Relaxed structures from a DFT study of an ordered monolayer of the carboxylic acid C19H38O2 (R-COOH → RCOO* + ½ H2, R = octadecyl) on bare CoSi2(111), ending in a Si-Co-Si trilayer

They can include metastable forms, forms that only their symmetry keeps from distorting, and reference structures, such as a clean host or a free molecule. Many lattices were held, and may come from another functional. Learned potentials proposed many of the starting structures, and made any amorphous part.

A slab (38 C, 9 Co, 74 H, 4 O and 18 Si atoms), relaxed in rev-vdW-DF2 with the first 9 atoms held:
143
Lattice="-5.6293 3.2501 0 0 -6.5001 0 0 0 54" pbc="T T F"
Si -1.876 -3.25 1
Si -3.753 0 1
Si 0 0 1
Co 0 -4.333 1.766
Co -1.877 -1.083 1.766
Co -3.753 2.167 1.766
Si -3.753 -2.167 2.532
Si 0 -2.167 2.532
Si -1.877 1.083 2.532
Si -0.006 -4.323 4.036
Si -1.862 -1.058 4.041
Si -3.754 2.136 4.024
Co -3.766 -2.167 4.802
Co -5.563 1.09 5.014
Co -1.914 1.09 5.011
Si -1.885 -3.201 5.374
Si -5.62 -3.221 5.478
Si -3.734 -0.135 5.673
Si -3.734 -2.593 7.087
Si -5.54 0.429 7.266
Si -1.911 0.414 7.27
Co -1.845 -3.904 7.452
Co -5.605 2.603 7.654
Co -3.72 -0.558 8.224
Si -0.073 -5.013 8.474
Si -1.809 -1.853 8.485
Si -3.665 1.812 8.499
O -1.934 -2.347 10.23
O -3.856 -0.413 10.197
O -0.162 -4.824 10.29
O -3.44 -4.098 10.296
C -2.693 -3.207 10.832
C -4.842 -0.857 10.838
C -2.693 -3.027 12.329
C -4.937 -0.458 12.279
H -5.46 0.519 12.275
H -3.145 -2.037 12.503
H -1.647 -2.871 12.626
H -3.91 -0.212 12.587
H -4.414 2.319 12.989
H -1.01 -4.799 13.082
H -2.888 1.453 13.095
C -3.347 -4.056 13.243
H -5.131 -2.407 13.204
C -5.572 -1.406 13.289
C -3.165 -3.581 14.689
H -0.143 -3.072 14.74
C -5.339 -0.839 14.688
H -3.607 -2.578 14.785
H -4.251 -0.679 14.818
H -2.09 -3.417 14.86
H -4.793 1.907 15.721
H -1.307 -5.063 15.788
H -5.425 -2.682 15.82
H -3.271 1.025 15.756
C -3.7 2.042 15.819
C -0.22 -4.918 15.862
C -3.37 -3.837 17.178
H -2.281 -3.685 17.242
H -0.292 -3.238 17.217
H -3.791 -2.82 17.218
C -5.496 -1.01 17.194
H -4.399 -0.861 17.24
H -1.411 -5.173 18.405
C -0.321 -5.027 18.433
H -5.53 -2.794 18.417
H -3.411 0.859 18.384
H -4.934 1.74 18.368
C -3.837 1.881 18.404
C -3.449 -3.927 19.712
H -2.358 -3.779 19.734
H -0.352 -3.305 19.741
H -3.868 -2.909 19.723
C -5.557 -1.078 19.733
H -4.459 -0.932 19.752
H -1.453 -5.214 20.984
C -0.362 -5.068 20.997
H -5.572 -2.835 20.992
H -3.46 0.81 20.972
H -4.982 1.689 20.963
C -3.884 1.832 20.975
C -3.477 -3.951 22.262
H -2.386 -3.804 22.27
H -0.378 -3.328 22.283
H -3.894 -2.932 22.263
C -5.583 -1.1 22.282
H -4.486 -0.956 22.29
H -3.478 0.8 23.539
H -5 1.68 23.533
C -3.902 1.823 23.537
H -1.47 -5.225 23.551
C -0.379 -5.079 23.556
H -5.59 -2.847 23.556
C -3.486 -3.951 24.815
H -2.395 -3.805 24.816
H -0.389 -3.332 24.836
H -3.904 -2.933 24.813
C -5.595 -1.105 24.837
H -4.497 -0.961 24.841
H -1.478 -5.225 26.113
C -0.387 -5.08 26.115
H -5.599 -2.848 26.115
H -3.479 0.806 26.101
H -5.001 1.685 26.099
C -3.903 1.829 26.096
C -3.482 -3.938 27.368
H -2.391 -3.789 27.364
H -0.392 -3.332 27.393
H -3.902 -2.921 27.364
C -5.598 -1.105 27.393
H -4.5 -0.961 27.393
H -1.476 -5.22 28.681
C -0.385 -5.076 28.676
H -5.597 -2.844 28.679
H -3.468 0.824 28.658
H -4.99 1.701 28.66
C -3.893 1.847 28.653
C -3.468 -3.92 29.925
H -2.377 -3.773 29.92
H -0.378 -3.315 29.931
H -3.889 -2.903 29.922
C -5.585 -1.088 29.944
H -4.488 -0.943 29.927
H -3.458 0.834 31.198
H -4.98 1.711 31.201
C -3.883 1.856 31.203
H -1.444 -5.172 31.279
C -0.353 -5.028 31.251
H -5.562 -2.795 31.278
H -0.32 -3.219 32.418
H -4.43 -0.845 32.418
C -3.468 -3.927 32.487
H -2.378 -3.78 32.488
H -3.889 -2.911 32.49
C -5.525 -0.987 32.478
C -0.251 -4.854 33.829
H -3.451 0.825 33.798
H -4.986 1.712 33.803
C -3.892 1.835 33.757
H -1.337 -4.966 33.951
H -5.435 -2.6 33.952
H -3.577 -4.125 34.663
H -5.517 -0.974 34.657

A slab (38 C, 9 Co, 74 H, 4 O and 18 Si atoms), relaxed in rev-vdW-DF2 with the first 9 atoms held:
143
Lattice="-5.6293 3.2501 0 0 -6.5001 0 0 0 54" pbc="T T F"
Si -1.876 -3.25 1
Si -3.753 0 1
Si 0 0 1
Co 0 -4.333 1.766
Co -1.877 -1.083 1.766
Co -3.753 2.167 1.766
Si -3.753 -2.167 2.532
Si 0 -2.167 2.532
Si -1.877 1.083 2.532
Si -0.023 -4.348 4.056
Si -1.879 -1.095 4.057
Si -3.774 2.169 4.056
Co -3.754 -2.163 4.879
Co -5.619 1.062 4.888
Co -1.905 1.083 4.864
Si -0.006 -6.495 5.653
Si -1.879 -3.255 5.709
Si -3.739 -0.008 5.718
Si -1.924 -5.376 7.18
Si -3.801 -2.179 7.199
Si -5.559 1.027 7.183
Co -0.101 -0.034 7.942
Co -1.898 -3.188 8.046
Co -3.724 -0.023 8.077
Si -0.077 -4.388 8.651
Si -3.818 -4.231 8.751
Si -1.375 -1.353 9.197
O -2.831 -0.518 9.931
O -4.051 2.157 10.666
O -0.619 -1.652 10.834
O -4.778 -0.973 10.96
C -3.556 -0.768 11.024
C -5.101 1.876 11.343
H -1.041 0.517 12.048
H -2.506 1.441 12.128
C -2.837 -0.703 12.341
H -2.2 -1.599 12.415
C -2.005 0.57 12.574
C -5.013 1.845 12.856
H -3.282 -3.391 13.036
H -4.806 -2.533 13.084
H -3.604 -0.797 13.12
H -4.493 0.919 13.143
H -0.403 -1.503 13.252
C -4.3 -3.437 13.452
H -0.107 -4.409 14.063
H -1.643 -3.581 14.103
C -1.824 0.764 14.078
C -1.113 -4.457 14.512
H -1.302 -0.111 14.503
H -2.82 0.735 14.555
C -4.242 -3.42 14.986
H -2.533 -2.101 15.131
H -4.07 -1.274 15.178
H -3.727 -4.321 15.354
H -5.26 3.01 15.403
C -3.551 -2.172 15.548
C -1.02 -4.346 16.034
H -0.84 -2.194 16.14
H -4.935 0.222 16.113
H -0.504 -5.235 16.433
H -2.035 -4.401 16.463
C -0.324 -3.084 16.537
C -3.476 -2.099 17.077
H -1.758 -0.785 17.163
H -3.287 0.054 17.183
H -2.961 -2.991 17.469
H -4.492 -2.153 17.501
C -2.775 -0.835 17.586
C -0.249 -2.995 18.062
H -0.052 -0.847 18.169
H -4.155 1.556 18.153
H -1.267 -3.045 18.483
H -5.369 -0.64 18.457
C -5.175 1.511 18.572
C -2.695 -0.726 19.112
H -0.966 -5.925 19.183
H -2.489 1.427 19.195
H -2.188 -1.616 19.519
H -3.712 -0.765 19.537
C -1.984 0.538 19.606
C -5.105 1.609 20.097
H -3.374 -3.6 20.182
H -4.895 -2.743 20.19
H -0.495 -1.68 20.516
H -4.604 0.714 20.501
C -4.394 -3.636 20.599
C -1.908 0.654 21.131
H -0.172 -4.557 21.209
H -1.69 -3.695 21.215
H -1.408 -0.239 21.542
C -1.191 -4.588 21.628
H -2.926 0.621 21.553
C -4.325 -3.528 22.124
H -2.588 -2.243 22.203
H -4.104 -1.378 22.206
H -3.828 2.079 22.535
H -5.345 2.941 22.543
C -3.608 -2.272 22.619
C -1.122 -4.474 23.154
H -0.897 -2.323 23.247
H -5.011 0.06 23.245
H -0.628 -5.369 23.566
H -2.142 -4.504 23.571
C -0.403 -3.219 23.659
C -3.541 -2.159 24.142
H -1.8 -0.878 24.222
H -3.314 -0.009 24.222
H -3.047 -3.053 24.557
H -4.56 -2.186 24.561
C -2.821 -0.905 24.636
C -0.342 -3.113 25.187
H -0.114 -0.964 25.303
H -4.23 1.416 25.304
H -1.366 -3.144 25.596
H -5.483 -0.763 25.595
C -5.254 1.386 25.709
C -2.758 -0.795 26.159
H -2.529 1.356 26.25
H -1.015 0.485 26.251
H -2.267 -1.69 26.572
H -3.78 -0.821 26.573
C -2.039 0.456 26.66
C -5.204 1.472 27.241
H -3.462 -3.754 27.394
H -4.972 -2.882 27.392
H -0.602 -1.812 27.639
H -4.721 0.566 27.64
C -4.49 -3.788 27.79
C -1.983 0.556 28.183
H -0.227 -4.662 28.314
H -1.748 -3.782 28.316
H -1.497 -0.343 28.59
H -3.006 0.53 28.589
C -1.261 -4.696 28.68
C -4.451 -3.718 29.325
H -2.686 -2.437 29.568
H -4.219 -1.549 29.562
H -3.963 1.875 29.721
H -5.482 2.752 29.719
H -1.23 -4.645 29.78
C -3.738 -2.483 29.887
H -3.747 -2.493 30.989

A slab (38 C, 9 Co, 74 H, 4 O and 18 Si atoms), relaxed in rev-vdW-DF2 with the first 9 atoms held:
143
Lattice="-5.6293 3.2501 0 0 -6.5001 0 0 0 54" pbc="T T F"
Si -1.876 -3.25 1
Si -3.753 0 1
Si 0 0 1
Co 0 -4.333 1.766
Co -1.877 -1.083 1.766
Co -3.753 2.167 1.766
Si -3.753 -2.167 2.532
Si 0 -2.167 2.532
Si -1.877 1.083 2.532
Si -0.017 -4.344 4.046
Si -1.876 -1.084 4.043
Si -3.773 2.177 4.045
Co -0.004 -2.191 4.894
Co -3.745 -2.144 4.891
Co -1.912 1.085 4.901
Si -0.001 0.001 5.616
Si -1.881 -3.25 5.681
Si -3.763 0 5.723
Si -1.914 -5.379 7.185
Si -3.745 -2.124 7.178
Si -5.618 1.036 7.183
Co -0.01 -0.003 7.901
Co -1.88 -3.289 8.043
Co -3.763 -0.005 8.162
Si -1.808 -1.036 8.517
Si -3.828 -4.264 8.554
Si -0.031 -4.438 8.668
O -1.923 -2.116 9.873
O -3.679 0.203 10.23
O -5.528 -1.051 10.465
C -4.549 -0.345 10.968
C -1.873 -2.129 11.232
H -0.086 -1.007 11.418
H -1.526 -0.039 11.42
C -1.114 -0.979 11.831
O -2.397 -3.032 11.861
C -4.486 -0.234 12.47
H -2.715 1.01 12.587
H -4.185 1.906 12.589
H -4.013 -1.172 12.821
H -5.522 -0.281 12.841
C -3.733 0.992 12.996
C -1.132 -0.995 13.354
H -0.899 -5.368 13.557
H -5.018 -3.001 13.565
H -0.678 -1.925 13.725
H -2.173 -1.036 13.708
C -0.423 0.215 13.945
C -3.685 1.081 14.527
H -1.934 -4.147 14.625
H -3.431 -3.27 14.62
H -3.203 0.178 14.94
H -4.709 1.061 14.936
C -2.954 -4.169 15.038
C -0.412 -6.256 15.473
H -0.181 -4.119 15.626
H -4.3 -1.747 15.63
H -1.446 0.208 15.853
H -5.565 2.579 15.86
C -5.329 -1.777 16.028
C -2.89 -4.051 16.564
H -1.142 -2.773 16.635
H -2.652 -1.899 16.633
H -2.401 -4.945 16.986
H -3.911 -4.069 16.981
C -2.163 -2.793 17.053
C -5.285 -1.695 17.554
H -3.542 -0.426 17.652
H -5.051 0.449 17.651
H -0.681 -4.972 17.957
H -4.8 -2.598 17.96
C -4.564 -0.449 18.065
C -2.089 -2.662 18.577
H -0.343 -1.384 18.64
H -1.854 -0.511 18.64
H -1.598 -3.554 19
H -3.108 -2.68 18.997
C -1.362 -1.404 19.06
C -4.5 -0.338 19.589
H -2.757 0.937 19.66
H -4.268 1.81 19.661
H -4.01 -1.233 20.005
H -5.521 -0.36 20.004
C -3.776 0.916 20.079
H -5.173 -3.248 20.65
C -1.288 -1.276 20.584
H -1.056 -5.626 20.651
H -0.795 -2.168 21.004
H -2.307 -1.297 21.004
C -0.563 -0.019 21.069
C -3.704 1.038 21.602
H -1.961 -4.184 21.669
H -3.473 -3.313 21.671
H -3.212 0.144 22.02
H -4.724 1.015 22.022
C -2.98 -4.206 22.089
C -0.49 0.106 22.593
H -0.26 -4.245 22.665
H -4.376 -1.865 22.662
H -1.509 0.083 23.013
H -5.626 2.463 23.012
C -5.396 -1.888 23.081
C -2.909 -4.086 23.613
H -1.167 -2.806 23.69
H -2.68 -1.937 23.693
H -2.417 -4.981 24.029
H -3.929 -4.111 24.031
C -2.187 -2.832 24.107
C -5.323 -1.768 24.606
H -3.58 -0.489 24.682
H -5.093 0.382 24.684
H -0.713 -5.042 25.025
H -4.83 -2.662 25.022
C -4.6 -0.513 25.098
C -2.121 -2.722 25.633
H -0.378 -1.445 25.726
H -1.89 -0.573 25.729
H -1.63 -3.619 26.043
H -3.142 -2.749 26.047
C -1.4 -1.471 26.139
C -4.531 -0.397 26.624
H -2.787 0.881 26.712
H -4.299 1.752 26.713
H -4.04 -1.293 27.037
H -5.552 -0.422 27.039
C -3.809 0.855 27.124
C -1.338 -1.368 27.666
H -1.107 -5.724 27.753
H -5.227 -3.344 27.751
H -0.849 -2.266 28.076
H -2.359 -1.394 28.078
C -0.616 -0.117 28.17
C -3.749 0.958 28.651
H -1.986 -4.256 28.825
H -3.517 -3.373 28.825
H -3.261 0.056 29.054
H -4.772 0.927 29.056
C -3.029 -4.296 29.17
C -0.545 0.004 29.693
H -0.015 -5.578 29.997
H -0.014 -0.846 30.145
H -1.546 0.036 30.146
H -3.014 -4.269 30.271

A slab (38 C, 9 Co, 74 H, 4 O and 18 Si atoms), relaxed in rev-vdW-DF2 with the first 9 atoms held:
143
Lattice="-5.6293 3.2501 0 0 -6.5001 0 0 0 54" pbc="T T F"
Si -1.876 -3.25 1
Si -3.753 0 1
Si 0 0 1
Co 0 -4.333 1.766
Co -1.877 -1.083 1.766
Co -3.753 2.167 1.766
Si -3.753 -2.167 2.532
Si 0 -2.167 2.532
Si -1.877 1.083 2.532
Si -3.764 -4.307 4.04
Si -5.619 -1.078 4.037
Si -1.874 -1.113 4.022
Co -1.861 -5.417 4.804
Co -3.707 -2.16 5.012
Co -0.066 -2.16 5.016
Si -3.744 0.05 5.378
Si -0.004 -6.469 5.482
Si -1.889 -3.385 5.678
Si -1.887 0.659 7.091
Si -3.71 -2.836 7.276
Si -0.08 -2.819 7.266
Co -3.776 -0.652 7.455
Co -0.016 -0.646 7.659
Co -1.898 -3.806 8.23
Si -5.55 -1.762 8.475
Si -1.958 -1.436 8.504
Si -3.813 1.4 8.489
O -1.757 -3.654 10.202
O -3.683 0.904 10.235
O -5.457 -1.577 10.289
O -2.179 -0.85 10.296
C -0.771 -4.105 10.84
C -2.922 0.045 10.835
C -0.665 -3.712 12.281
H -0.143 -2.734 12.28
C -2.909 0.227 12.332
H -2.452 1.215 12.501
H -1.69 -3.471 12.603
H -3.953 0.386 12.638
H -4.582 -1.561 13.048
H -1.184 -0.931 12.97
H -2.709 -1.794 13.096
H -0.459 -5.667 13.192
C -2.247 -0.804 13.238
C -0.015 -4.667 13.276
C -0.223 -4.109 14.682
C -2.407 -0.334 14.688
H -5.412 0.156 14.735
H -1.307 -3.943 14.83
H -1.955 0.665 14.784
H -3.477 -0.164 14.877
H -2.291 -2.239 15.735
H -0.766 -1.362 15.688
H -0.126 -5.961 15.798
H -4.243 -1.843 15.759
C -5.329 -1.698 15.843
C -1.858 -1.224 15.803
C -0.042 -4.3 17.184
H -1.138 -4.148 17.238
C -2.173 -0.616 17.172
H -3.26 -0.463 17.247
H -5.244 -0.028 17.211
H -1.75 0.399 17.218
H -0.601 -1.551 18.345
H -0.003 -6.092 18.394
H -2.123 -2.432 18.361
H -4.121 -1.973 18.382
C -5.211 -1.826 18.415
C -1.698 -1.411 18.388
H -1.067 -4.239 19.745
C -5.599 -1.135 19.722
C -2.08 -0.731 19.704
H -3.171 -0.584 19.732
H -5.175 -0.112 19.735
H -1.663 0.287 19.722
H -0.541 -1.623 20.943
H -5.58 -2.9 20.97
H -2.062 -2.504 20.951
H -4.07 -2.029 20.963
C -5.161 -1.883 20.98
C -1.639 -1.481 20.96
H -1.032 -4.279 22.284
C -5.564 -1.174 22.272
C -2.044 -0.774 22.253
H -3.135 -0.629 22.265
H -5.14 -0.151 22.278
H -1.627 0.245 22.26
H -5.555 -2.927 23.536
H -2.039 -2.53 23.522
H -4.044 -2.058 23.53
C -5.135 -1.91 23.54
H -0.517 -1.65 23.516
C -1.615 -1.507 23.524
H -1.011 -4.298 24.835
C -5.543 -1.194 24.827
C -2.027 -0.787 24.807
H -3.118 -0.642 24.812
H -5.117 -0.172 24.831
H -1.61 0.231 24.808
H -5.539 -2.944 26.095
H -2.027 -2.535 26.086
H -4.028 -2.074 26.093
C -5.119 -1.927 26.099
H -0.506 -1.654 26.083
C -1.604 -1.512 26.084
H -1 -4.312 27.386
C -5.532 -1.207 27.383
C -2.024 -0.785 27.361
H -3.115 -0.639 27.359
H -5.108 -0.184 27.385
H -1.606 0.234 27.358
H -2.03 -2.526 28.647
H -0.509 -1.647 28.645
C -1.607 -1.503 28.642
H -5.534 -2.949 28.665
H -4.022 -2.08 28.662
C -5.112 -1.932 28.662
H -1.002 -4.296 29.919
C -5.534 -1.194 29.932
C -2.028 -0.772 29.916
H -3.12 -0.629 29.916
H -5.109 -0.172 29.917
H -1.611 0.247 29.912
H -2.028 -2.517 31.191
C -5.135 -1.885 31.237
H -0.508 -1.635 31.187
C -1.605 -1.494 31.193
H -5.558 -2.901 31.265
H -4.045 -2.032 31.262
H -1.052 -4.199 32.409
H -5.159 -0.075 32.404
C -5.587 -1.093 32.465
C -2.018 -0.776 32.477
H -3.108 -0.635 32.48
H -1.602 0.242 32.474
C -1.588 -1.506 33.749
H -2.027 -2.516 33.799
C -5.228 -1.71 33.815
H -0.493 -1.627 33.791
H -0.058 -5.948 33.946
H -4.144 -1.839 33.929
H -5.574 -1.072 34.644
H -1.9 -0.961 34.653

A slab (9 Co and 18 Si atoms), relaxed in rev-vdW-DF2 with the first 9 atoms held:
27
Lattice="-5.6293 3.2501 0 0 -6.5001 0 0 0 54" pbc="T T F"
Si -1.876 -3.25 1
Si -3.753 0 1
Si 0 0 1
Co 0 -4.333 1.766
Co -1.877 -1.083 1.766
Co -3.753 2.167 1.766
Si -3.753 -2.167 2.532
Si 0 -2.167 2.532
Si -1.877 1.083 2.532
Si -0.022 -4.348 4.047
Si -1.892 -1.096 4.049
Si -3.774 2.161 4.048
Co -3.766 -2.17 4.887
Co -0.011 -2.178 4.886
Co -1.895 1.075 4.886
Si -1.884 -3.255 5.722
Si -3.761 -0.004 5.734
Si -0.009 -0.005 5.719
Si -3.779 -2.181 7.209
Si -0.026 -2.181 7.208
Si -1.904 1.068 7.209
Co -1.901 -3.262 8.038
Co -0.025 -0.013 8.033
Co -3.779 -0.014 8.053
Si -0.019 -4.345 8.755
Si -1.894 -1.096 8.754
Si -3.772 2.159 8.755

A slab (38 C, 12 Co, 74 H, 4 O and 24 Si atoms), relaxed in rev-vdW-DF2 with the first 12 atoms held:
152
Lattice="-7.5057 0 0 0 -6.5001 0 0 0 54" pbc="T T F"
Si -5.629 -3.25 1
Si -1.876 -3.25 1
Si -3.753 0 1
Si 0 0 1
Co -3.753 -4.333 1.766
Co 0 -4.333 1.766
Co -5.629 -1.083 1.766
Co -1.877 -1.083 1.766
Si -5.629 -5.417 2.532
Si -1.877 -5.417 2.532
Si -3.753 -2.167 2.532
Si 0 -2.167 2.532
Si -5.627 -1.018 4.044
Si -1.879 -1.02 4.041
Si -3.746 -4.409 4.075
Si -0.003 -4.394 4.064
Co -3.748 -2.155 4.767
Co -0.006 -2.144 4.792
Co -5.64 -5.437 5.111
Co -1.858 -5.443 5.13
Si -5.628 -3.192 5.356
Si -1.875 -3.203 5.395
Si -7.494 -0.133 5.792
Si -3.752 -0.121 5.76
Si -3.749 -2.486 7.037
Si -0.017 -2.432 7.098
Si -1.844 -5.957 7.424
Si -5.627 -5.943 7.411
Co -5.648 -3.73 7.491
Co -1.881 -3.727 7.563
Co -3.755 -0.454 8.126
Co -7.451 -0.497 8.329
Si -7.498 -4.639 8.434
Si -3.784 -4.622 8.527
Si -5.553 -1.809 8.637
Si -1.949 -1.738 8.668
O -7.483 -4.567 10.224
O -3.796 -3.999 10.316
O -5.276 -2.245 10.381
O -7.472 -0.32 10.35
C -7.481 -5.69 10.897
C -4.38 -3.012 10.896
H -2.959 -0.787 11.913
H -4.705 -0.645 12.086
C -3.977 -2.664 12.307
C -7.474 -5.583 12.4
H -6.81 -3.534 12.415
C -3.819 -1.146 12.511
H -1.03 -3.716 12.593
H -3.056 -3.213 12.554
H -0.789 -6.219 12.781
H -6.544 -6.069 12.754
C -0.068 -4.154 12.915
H -4.768 -3.041 12.983
H -2.764 -5.311 13.673
H -4.525 -5.294 13.751
C -3.663 -0.76 13.982
C -3.626 -5.749 14.211
C -7.428 -4.033 14.428
H -6.578 -2.051 14.353
H -2.749 -1.218 14.405
H -0.827 -2.076 14.468
H -4.505 -1.187 14.562
H -6.492 -4.525 14.76
H -0.742 -4.573 14.939
C -7.42 -2.569 14.856
H -2.713 -3.389 15.431
H -4.476 -3.412 15.491
C -3.564 -5.364 15.691
C -3.571 -3.858 15.948
H -2.659 -5.808 16.149
H -4.42 -5.825 16.222
H -6.436 -0.376 16.21
H -0.693 -0.367 16.26
C -7.327 -2.339 16.359
C -7.307 -0.853 16.703
H -6.42 -2.829 16.761
H -0.677 -2.827 16.865
H -4.425 -1.538 17.24
H -2.661 -1.529 17.204
C -3.529 -3.499 17.434
C -3.53 -1.995 17.706
H -4.393 -3.963 17.948
H -2.631 -3.953 17.897
H -6.387 -5.094 18.013
H -0.645 -5.096 18.037
C -7.267 -0.56 18.198
C -7.262 -5.566 18.502
H -6.373 -1.034 18.648
H -0.631 -1.035 18.692
H -4.389 -6.185 19.001
H -2.624 -6.182 18.984
C -3.503 -1.649 19.195
C -3.501 -0.147 19.475
H -4.375 -2.113 19.697
H -2.612 -2.111 19.665
H -6.374 -3.278 19.805
H -0.633 -3.289 19.817
C -7.245 -5.25 19.994
C -7.251 -3.754 20.29
H -6.355 -5.715 20.46
H -0.613 -5.724 20.481
H -4.374 -4.342 20.775
H -2.61 -4.34 20.77
C -3.489 -6.308 20.965
C -3.49 -4.808 21.252
H -2.603 -0.272 21.442
H -4.366 -0.275 21.455
H -6.37 -1.465 21.61
H -0.629 -1.473 21.616
C -7.243 -3.437 21.782
C -7.249 -1.942 22.088
H -6.356 -3.904 22.252
H -0.614 -3.913 22.262
H -4.371 -2.511 22.571
H -2.606 -2.511 22.567
C -3.487 -4.479 22.745
C -3.487 -2.982 23.045
H -4.369 -4.949 23.225
H -2.605 -4.949 23.222
H -6.364 -6.169 23.434
H -0.623 -6.168 23.443
C -7.246 -1.64 23.584
C -7.245 -0.148 23.908
H -6.363 -2.117 24.051
H -0.62 -2.117 24.056
H -4.366 -0.695 24.385
H -2.602 -0.696 24.378
C -3.484 -2.666 24.54
C -3.483 -1.171 24.853
H -4.366 -3.138 25.017
H -2.602 -3.14 25.014
H -6.346 -4.394 25.284
H -0.603 -4.386 25.294
C -7.236 -6.363 25.408
C -7.227 -4.876 25.752
H -6.354 -0.35 25.866
H -0.611 -0.342 25.876
H -4.355 -5.374 26.213
H -2.581 -5.381 26.212
C -3.476 -0.864 26.351
C -3.47 -5.866 26.648
H -4.359 -1.336 26.824
H -2.595 -1.343 26.818
H -6.326 -2.613 27.153
H -0.596 -2.61 27.158
C -7.217 -4.6 27.256
C -7.213 -3.108 27.582
H -3.468 -5.662 27.731
H -6.333 -5.084 27.708
H -0.593 -5.082 27.718
H -7.21 -2.923 28.667

A slab (38 C, 12 Co, 74 H, 4 O and 24 Si atoms), relaxed in rev-vdW-DF2 with the first 12 atoms held:
152
Lattice="-7.5057 0 0 0 -6.5001 0 0 0 54" pbc="T T F"
Si -5.629 -3.25 1
Si -1.876 -3.25 1
Si -3.753 0 1
Si 0 0 1
Co -3.753 -4.333 1.766
Co 0 -4.333 1.766
Co -5.629 -1.083 1.766
Co -1.877 -1.083 1.766
Si -5.629 -5.417 2.532
Si -1.877 -5.417 2.532
Si -3.753 -2.167 2.532
Si 0 -2.167 2.532
Si -3.752 -4.261 4.056
Si -0.002 -4.264 4.053
Si -5.636 -1.145 4.061
Si -1.867 -1.146 4.066
Co -5.637 -5.4 4.769
Co -1.869 -5.396 4.781
Co -7.502 -2.175 5.103
Co -3.753 -2.174 5.082
Si -3.752 -6.441 5.335
Si 0 -6.454 5.398
Si -5.621 -3.371 5.733
Si -1.877 -3.354 5.728
Si -5.66 -5.773 7.07
Si -1.87 -5.746 7.083
Si -7.478 -2.702 7.401
Si -3.762 -2.684 7.402
Co -3.78 -0.485 7.456
Co -0.008 -0.496 7.568
Co -5.596 -3.765 8.082
Co -1.88 -3.694 8.07
Si -5.613 -1.428 8.541
Si -1.918 -1.381 8.502
Si -3.743 -5.025 8.591
Si -7.478 -4.946 8.657
O -2.026 -0.8 10.219
O -3.33 -5.411 10.303
O -5.33 -1.23 10.252
C -2.504 -6.264 10.807
O -7.124 -2.335 11.109
C -6.046 -1.773 11.261
H -1.509 -3.91 11.72
H -0.985 -6.377 12.246
C -2.006 -5.964 12.188
H -5.002 -5.959 12.426
C -2.039 -4.468 12.512
H -3.085 -4.113 12.499
H -4.304 -1.866 12.507
C -5.371 -1.594 12.607
H -2.607 -0.045 12.913
H -6.56 -6.363 13.147
C -5.493 -0.153 13.132
H -5.844 -2.296 13.313
H -0.958 -2.102 13.413
H -0.338 -4.487 13.837
C -1.396 -4.162 13.861
C -1.449 -2.679 14.219
H -2.507 -2.348 14.244
H -4.443 -4.388 14.301
C -4.914 -6.485 14.539
H -3.866 -0.345 14.558
H -1.883 -4.754 14.66
C -4.959 -5.038 15.033
H -6.011 -4.695 15.053
H -5.463 -0.638 15.245
H -0.38 -0.279 15.209
H -7.236 -2.69 15.526
C -0.792 -2.377 15.564
C -0.864 -0.909 15.98
H -1.924 -0.589 16.012
H -3.873 -2.739 16.114
H -3.287 -5.184 16.401
C -4.337 -4.832 16.415
H -1.261 -3 16.351
C -4.372 -3.373 16.873
H -5.424 -3.029 16.909
H -7.312 -5.041 17.034
H -4.859 -5.466 17.157
H -6.659 -0.963 17.301
C -0.215 -0.646 17.338
C -0.287 -5.69 17.791
H -1.348 -5.373 17.833
H -3.289 -1.037 17.924
H -0.693 -1.291 18.101
H -2.663 -3.47 18.196
C -3.719 -3.138 18.235
C -3.77 -1.679 18.689
H -4.826 -1.35 18.74
H -6.745 -3.345 18.872
H -4.209 -3.777 18.994
H -6.081 -5.773 19.11
C -7.142 -5.456 19.154
C -7.213 -4.005 19.629
H -0.768 -3.693 19.69
H -2.717 -5.829 19.759
H -0.115 -6.112 19.907
H -2.041 -1.753 19.988
C -3.103 -1.441 20.044
C -3.175 -6.49 20.52
H -4.237 -6.182 20.591
H -6.171 -1.664 20.717
H -3.571 -2.099 20.803
H -5.479 -4.089 20.919
C -6.541 -3.782 20.983
C -6.618 -2.337 21.475
H -2.136 -4.143 21.611
H -0.175 -2.037 21.56
H -7.003 -4.45 21.736
H -1.427 -0.062 21.792
C -2.491 -6.265 21.869
C -2.574 -4.822 22.369
H -3.638 -4.529 22.462
H -5.58 -6.496 22.58
H -2.94 -0.44 22.624
H -4.859 -2.416 22.731
C -5.923 -2.122 22.82
C -6.007 -0.686 23.335
H -7.071 -0.399 23.443
H -1.558 -2.477 23.488
H -0.804 -4.884 23.612
H -6.364 -2.806 23.571
C -1.872 -4.609 23.71
C -1.976 -3.178 24.238
H -3.044 -2.906 24.346
H -2.296 -5.306 24.459
H -4.983 -4.851 24.47
H -4.223 -0.76 24.555
C -5.29 -0.486 24.67
C -5.387 -5.563 25.218
H -6.453 -5.293 25.348
H -5.706 -1.193 25.415
H -0.987 -0.835 25.369
H -0.193 -3.234 25.462
C -1.263 -2.973 25.575
C -1.38 -1.55 26.12
H -1.672 -3.684 26.32
H -2.449 -1.297 26.253
H -3.582 -5.629 26.4
H -4.39 -3.214 26.382
C -4.648 -5.375 26.544
C -4.766 -3.958 27.104
H -5.038 -6.101 27.283
H -0.373 -5.686 27.263
H -5.817 -3.706 27.323
H -7.082 -1.593 27.311
C -0.645 -1.343 27.446
C -0.772 -6.418 27.985
H -4.193 -3.839 28.037
H -1.827 -6.158 28.173
H -1.034 -2.062 28.191
H -0.222 -6.29 28.93
